| compound | system | method | remark | specific surface energy (mean of both faces) [J/m^2] | relative energy with the bulk monoclinic (P21/c) phase set to zero [meV per cation] | energy of the parent bulk crystal relative to the bulk monoclinic (P21/c) phase [meV per cation] |
|---|---|---|---|---|---|---|
| freestanding HfO2 membrane with (110) faces and 10 cation layers, derived from the polar oIII polymorph (Pca2_1) | polar axis [001], no adsorbates | one-shot HSE06 on r2SCAN+rVV10 orbitals and geometries | not checked against measurements | 1.7 | 453.3 | 71.9 |